First-principles data

1. O-vacancy defect near the interface of an amorphous SiO2 film on amorphous InGaZnO4 (model #2), 1.2 Å into the amorphous InGaZnO4 from interface 1, total charge 0, reaction: the O vacancy + H2 → 2 H on its cations: hybrid DFT (HSE06) (remark: one path at one site in one model; an end point may not be fully relaxed; not checked against measurements) initial-state energy relative to the isolated neutral site and gas-phase H2 0.23 eV, energy of the transition state with respect to the neutral site plus free H2 1.33 eV
2. gaseous FeBr(CO)3, name: bromotricarbonyliron: PBE0-D3(BJ)//ωB97X-D3(BJ) (remark: not checked against measurements; a ground state's spin is unsure) vertical ionisation energy (VIE) 8.45 eV, adiabatic IP 7.79 eV, electron affinity (vertical) 1.40 eV, AEA 2.75 eV
3. single Si-for-Ta substitution 0.6 Å deep in the N-terminated ε-TaN(10-11) slab: rev-vdW-DF2 height of Si relative to the top atomic plane of the clean surface -0.58 Å, distance of Si from the ideal lattice position 0.50 Å, r(Si–nearest N) 1.79 Å, Si Bader charge 1.12 e, max. host atom displacement 0.20 Å
4. β-Ga2O3 in C2/m, monoclinic, scandium at the gallium position (Sc_Ga), octahedral Ga site, neutral: hybrid DFT (HSE06) shortest Sc–O distance around Sc (×3) 2.03 Å, harmonic scandium–oxygen stretch constant for the 3 closest oxygen atoms 7.1 eV/Å², 4th shortest Sc–O interatomic distance 2.12 Å, k_stretch(Sc–O) for the 4th nearest O 4.1 eV/Å², scandium–oxygen separation for the 5th to 6th closest neighbouring oxygen atoms 2.17 Å, bond-stretching force constant k between Sc and its 5th through 6th closest O atoms 2.6 eV/Å²
5. product complex of the gas-phase reaction Si(CH3)2(N(CH3)2)2 + HOSiH2OSiH2OH → Si(CH3)2(N(CH3)2)(OSiH2OSiH2OH) + HN(CH3)2, singlet; path: proton relay through the neighboring OH; second reactant: a molecular model of a pair of neighbouring silanols; surface modeled: silica: ωB97X-D3(BJ) silicon–nitrogen distance for the bond that the reaction cleaves 4.93 Å, silicon-nitrogen bond order from Mayer analysis for the bond that the reaction breaks 0.00, H-O distance (shorter bond that the reaction breaks) 3.31 Å, H-O Mayer bond order (shorter bond that the reaction breaks) 0.00, H-O distance (longer bond that the reaction breaks) 3.60 Å, H-O Mayer bond order (longer bond that the reaction breaks) 0.00
6. amorphous In-Ga-O with In:Ga = 3:1, O atom (neighbours In at 2.11 Å (which has 6 O), In at 2.17 Å (6 O), In at 2.17 Å (6 O)), defect-free, quenched sample 4: r2SCAN ΔSCF (remark: not checked against measurements; a learned potential made the glass) ΔBE(O 1s) relative to the O mean in the defect-free film -0.45 eV
7. amorphous In-Ga-Zn oxide (In:Ga:Zn = 1:3:2), O atom (bonded to 1 In and 2 Ga; 3.23 Å from the defect) at an O vacancy holding one H (charge -1; as H on metal; the missing O was bonded to 1 In and 2 Ga; nearest metals Ga at 1.5 Å, Ga at 1.7 Å, In at 2.7 Å, Zn at 3.1 Å and In at 3.5 Å): HSE06 on r2SCAN geometries (remark: such values missed their lab check; a learned potential made the glass; metals trap two of the electrons, and in HSE06 such forms are almost never as stable as charge +1) C_Q (e²qQ/h) of ¹⁷O 6.29 MHz
8. W5Si3 in I4/mcm, interstitial Si: DFT (r2SCAN) (remark: another form has nearly the same energy) relaxation volume in a 192-site supercell 17.9 Å^3, separation between the defect atom and its nearest Si neighbour 2.25 Å, Bader charge on the Si point-defect atom 0.07 e
9. β-Si3N4(0001) termination carrying 6.0 NH2 + 6.0 NH per nm², surface N atom (bonded to 2 H and Si, and to Mg of the adsorbate; level with the adsorbate-free surface's top heavy atom; one of 2 alike) beside the adsorbed product of the step N-H* + MgCp2 → N-Mg(C5H5)* + CpH, coverage 0.67 per nm²: PBEsol ΔSCF on r2SCAN+rVV10 geometries (remark: its lab check passed, but had no case like this; the product may have lower forms) N 1s binding energy (referenced to the vacuum level of the adsorbate-free surface, calibrated to one measured line) 402.43 eV, N 1s binding energy shift relative to the substrate peak 1.88 eV
10. amorphous SiO2 with 4.1 OH/nm², reaction [CH3O3S]* + HfCl4 → Cl* + [CH3O3S]HfCl3 at a full inhibitor layer of methanesulfonic acid (bound by MeSO3H + OH* → CH3SO3* + H2O; 3.4 per nm²), less one molecule per cell,, 1.45 nm² cell, gas at 10 Pa: transition-state theory on rev-vdW-DF2//r2SCAN+rVV10 (remark: not checked against measurements; an unconfirmed saddle; one patch of a glass that a learned potential made; the slab has a lower form; with estimated vibrations) log10 of the forward rate constant from the adsorbed state (s⁻¹) at 250 °C 2.5
11. perovskite (CaTiO3)_8 containing 1 substitutional Si at Ti positions, stress-free, space group P-1, pseudocubic axes a ≤ b ≤ c, single domain at 0 K and fixed strain: DFT (PBEsol) (remark: the same calculation in r2SCAN+rVV10 missed its lab check; functionals disagree over twofold along one direction; r2SCAN+rVV10 overestimates undoped CaTiO3's permittivity) smallest eigenvalue of the static dielectric tensor 197, second-largest eigenvalue of the total (electronic + ionic) dielectric tensor 232, largest principal zero-frequency dielectric constant 298
12. adsorbate-free Ir(111), O atom (bonded to C and Si; one of 2 alike) of intact adsorbed Si(OEt)4, coverage 0.98 per nm²: r2SCAN ΔSCF on r2SCAN+rVV10 geometries (remark: not checked against measurements) core-level O 1s binding-energy shift (relative to O bonded to C and Si in gaseous Si(OEt)4, after adding the adsorbate-free surface's work function) 0.18 eV, initial-state part of the O 1s shift (relative to O bonded to C and Si in gaseous Si(OEt)4, after adding the adsorbate-free surface's work function) 1.76 eV, final-state (screening) part of the O 1s shift (relative to O bonded to C and Si in gaseous Si(OEt)4, after adding the adsorbate-free surface's work function) -1.58 eV
13. an extra W atom in amorphous W36Si14N50, relaxed from the largest voids, mean over sites: PBEsol on r2SCAN geometries (remark: not checked against measurements; a learned potential made the glass; the glass settled further at some sites) dissolution energy relative to bulk W 0.17 eV
14. O + V system (two neutral atoms in free space), lowest electronic state found, relative to the separate atoms: scalar-relativistic PBE0 (remark: not checked against measurements) interaction energy at a separation of 0.125 Å 9191.0 eV, interaction energy at a separation of 0.15 Å 6713.9 eV, interaction energy at a separation of 0.2 Å 3868.8 eV, interaction energy at a separation of 0.25 Å 2399.7 eV, interaction energy at a separation of 0.3 Å 1585.7 eV, interaction energy at a separation of 0.35 Å 1105.9 eV
15. the gas-phase dissociative ionization e⁻ + BH2Ph → BHPh + H⁺ + 2 e⁻: ωB97M-V//ωB97X-D3(BJ) (remark: not checked against measurements) minimum energy thermochemically required for the reaction at 0 K 18.01 eV
16. cyclo[C(CH2CH3)(O)CHCHCHCH]* on Ru(10-15): rev-vdW-DF2 shortest O–Ru bond length between adsorbate and surface 2.08 Å, shortest C–Ru bond length between adsorbate and surface 2.14 Å, r_max(C–C), adsorbate-internal bonds 1.53 Å, C–O bond distance in the adsorbate 1.51 Å
17. otherwise clean GaAs(001)-β2(2×4), reaction C2H5* → H* + C2H4(g) (β-hydride elimination; the group's β H atom goes to a surface Ga atom that is bonded to its site) at the two atoms of one dimer (As-C2H5 and bare As), the dimer is a top one, 2.55 nm² cell: r2SCAN+rVV10 zero-point correction to ΔE_rxn, to the separated products -0.22 eV
18. bare TiN(100), methanesulfonic acid adsorbed, 1.16 nm² cell: transition-state theory on r2SCAN+rVV10 (remark: not checked against measurements) Arrhenius desorption activation energy of the intact molecule at 250 °C 0.88 eV, log10 A (s⁻¹), molecular desorption, 250 °C 17.1, log10 of the molecular desorption rate constant in s⁻¹ at 150 °C 6.6, log10 of the molecular desorption rate constant in s⁻¹ at 250 °C 8.6, log10 of the molecular desorption rate constant in s⁻¹ at 350 °C 9.9, log10 of the molecular desorption rate constant in s⁻¹ at 450 °C 10.9
19. Cs + Re system (two neutral atoms in free space), lowest electronic state found, head-on collision, by centre-of-mass energy: scalar-relativistic Hartree-Fock (remark: not checked against measurements; lacks spin-orbit coupling, which matters here) closest-approach distance at 3 eV 2.509 Å, closest-approach distance at 10 eV 1.954 Å, closest-approach distance at 30 eV 1.622 Å, closest-approach distance at 100 eV 1.300 Å
20. the gas-phase ion-pair formation e⁻ + CF3COF → CF3CO⁺ + F⁻ + e⁻, parent molecule: trifluoroacetyl fluoride: B2GP-PLYP-D3(BJ)//ωB97X-D3(BJ) (remark: not checked against measurements) minimum energy thermochemically required for the reaction at 0 K 10.22 eV
21. a Si vacancy with added H near the interface of SiO2 on the polar faces of 4H-SiC, 3.2 Å into the 4H-SiC from interface 1, the Si face, (0001), of 4H-SiC against SiO2: hybrid DFT (HSE06) (remark: one site in one model; a broken-symmetry spin state; this method missed its lab check) C-13 isotropic hyperfine constant (A_iso) on the maximum-spin atom, charge state 0 95.8 MHz
22. InGaZnO4 in P2/m, monoclinic, nitrogen at the oxygen position complexed with an indium monovacancy (N_O–V_In), Ga and Zn ordered in rows, charge +4, C1 symmetry, local vibrational mode: the 3rd highest of 5, mainly a stretch of O-N: DFT (r2SCAN) (remark: its lab check passed, but had no case like this; the structure may be metastable in r2SCAN) ν_harm(¹⁵N) − ν_harm(¹⁴N) for isotopic substitution of the defect N -5.7 cm⁻¹
23. gas-phase dissociation PH2(SMe) → PH2 + SMe: CCSD(T)//ωB97X-D3(BJ) (remark: not checked against measurements) dissociation energy at 0 K 2.68 eV
24. gaseous Pd(iPrCp)2: ωB97M-V//PBE0-D3(BJ) (remark: a ground state's spin is unsure) multiplicity (2S + 1) of the ground state 3
25. NiAl in Pm-3m, cubic, free-standing [100] nanowire (d = 0.79 nm), 12 atoms per repeat, as Al6Ni6: PBEsol on rescaled r2SCAN geometries (remark: this method missed its lab check on elements' work functions) work function 4.45 eV
26. gas-phase reaction SnBr4 + HF → SnFBr3 + HBr: transition-state theory on PBE0-D3(BJ) (remark: not checked against measurements; the barrier from the reactants' complex may be much higher) log10 of the effective first-order rate constant in s⁻¹ for 100 Pa of coreactant at 200 °C -4.5, log10 of the effective first-order rate constant in s⁻¹ for 100 Pa of coreactant at 300 °C -3.1, log10 of the effective first-order rate constant in s⁻¹ for 100 Pa of coreactant at 400 °C -2.1
27. gaseous TaOI⁻, doublet, anion of: iodooxotantalum: B2GP-PLYP-D3(BJ)//ωB97X-D3(BJ) relative electronic energy of the quartet state (doublet = 0) 0.29 eV
28. a-In–Ga–Zn–O with cation ratio In:Ga:Zn = 3:1:1, O atom (bonded to 2 In and 1 Ga; 3.76 Å from the defect) at interstitial H (charge +1; as a hydroxyl; nearest metals Zn at 2.4 Å, Zn at 2.4 Å, In at 2.6 Å, Zn at 2.8 Å and Zn at 2.9 Å): DFT (r2SCAN) (remark: such values missed their lab check; a learned potential made the glass) C_Q (e²qQ/h) of ¹⁷O -3.86 MHz, η_Q 0.82
29. 2H-MoSe2, boron at the selenium position (B_Se): r2SCAN+rVV10 with HSE06 band edges (0/-1) thermodynamic transition level above the valence band edge 0.29 eV, (0/-1) thermodynamic transition level below the conduction band edge 1.10 eV
30. CoCl2(10-14) facet, ligand transfer Cl* + Zn(C2H5)2 → C2H5* + ZnCl(C2H5), which hands C2H5 to a top Co atom (originally bonded to 5 Cl), 1.49 nm² cell: r2SCAN+rVV10 carbon-cobalt distance in the transition-state geometry, for the bond that forms 2.11 Å, zinc-chlorine distance in the transition-state geometry, for the bond that forms 2.54 Å, interatomic Zn-C distance in the activated complex (bond cleaved by the reaction) 2.18 Å, interatomic Cl-Co distance in the activated complex (bond cleaved by the reaction) 2.69 Å, ω_imag at the TS, lower bound on its absolute value 187 cm⁻¹
31. the gas-phase dissociative ionization e⁻ + Pb(OH)3 → Pb(OH)2 + OH⁺ + 2 e⁻: CCSD(T)//ωB97X-D3(BJ) (remark: not checked against measurements) minimum energy thermochemically required for the reaction at 0 K 13.77 eV
32. reaction Rh(EtCp)(cod)* + O* → Rh(cyclo[C(CHCH3)CHCHCHCH])(cod)* + OH* on Rh(111), cod: 1,5-cyclooctadiene: rev-vdW-DF2 (remark: this method missed its lab check; the barrier may be too low, as DFT didn't follow the whole path) reaction barrier referenced to the separately adsorbed reactants 0.97 eV